compound; symmetry; theory; result
triclinic Cl4 Cs1 Fe1 Li1; P1̄; r2SCAN+U+rVV10; "NN Li–Cl separation 2.28 Å; NN Fe–Cl separation 2.34 Å; NN Cs–Cl separation 3.50 Å"
orthorhombic Ge1 Ni1 Pt3; Pnma; r²SCAN; "PDOS(E_F) of nickel 3d orbitals per eV per atom of Ni 1.18; PDOS(E_F) of platinum 5d orbitals per eV per atom of Pt 0.41; PDOS(E_F) of germanium 4s orbitals per eV per atom of Ge 0.067; PDOS(E_F) of germanium 4p orbitals per eV per atom of Ge 0.17"
Ag2Au6Zn; P42/mnm; r²SCAN; "unscreened Drude plasma frequency ħω_p 7.26 eV; smallest principal Drude plasma energy ħω_p 6.92 eV; localised surface plasmon Q factor (−ε_1/ε_2) for 633 nm light 4.5; solar absorptance at zero transmittance 18 %; visible light transmittance of a 10 nm film 58 %; spectral width of the indefinite-permittivity range 0.00 eV"
TlMn3I8; R-3m; HSE; theoretical bandgap 0.00 eV
hexagonal Ge1 Ni7; P6̄m2; r²SCAN; "optical dielectric constant (real part, 633 nm) -9.8; imaginary permittivity ε″ at 633 nm 23"
cubic Pt1 Si1 Ti1; F4̄3m; r²SCAN; "dE_g/dP 3.5 meV/GPa; theoretical volume deformation potential of the band gap a_V -0.63 eV; theoretical hydrostatic deformation potential of the lowest direct gap (dE/d ln V) -2.13 eV; bulk modulus B 180 GPa"
YAu2Si2; P4/nmm; r²SCAN; "unscreened Drude plasma frequency ħω_p 3.80 eV; smallest principal Drude plasma energy ħω_p 2.49 eV; ħω of the lowest plasmon 15.04 eV; solar absorptance at zero transmittance 45 %; visible light transmittance of a 10 nm film 18 %; spectral width of the indefinite-permittivity range 0.00 eV"
tetragonal Ga1 In1 Rh4 Sc2; P4/mmm; r²SCAN; "V_zz(Ga) -0.23 ×10²¹ V/m²; quadrupole asymmetry parameter for gallium 0.00; absolute value of the nuclear quadrupole coupling constant of gallium 0.965 MHz; highest Ga NQR frequency 0.483 MHz"
WFe4Al5; P4/mmm; r²SCAN; ΔH_f -0.18 eV/atom
orthorhombic Al1 Li1 Si2 Sr2; Ibam; r²SCAN; "CIELAB lightness L* 73; color coordinate a* 0.00; CIE b* -6; C* 6"
cubic Ag1 Co5 S8; F4̄3m; r²SCAN; ΔH_f -0.46 eV/atom
monoclinic Ca3 Ir2 La2; C2/m; r²SCAN; "La 5d PDOS per atom integrated over occupied states 2.4; centroid of the occupied La 5d PDOS (E_F = 0) -2.14 eV; La 4f PDOS per atom integrated over occupied states 0.2; centroid of the occupied La 4f PDOS (E_F = 0) -2.24 eV; Ir 5d PDOS per atom integrated over occupied states 8.3; centroid of the occupied Ir 5d PDOS (E_F = 0) -2.45 eV"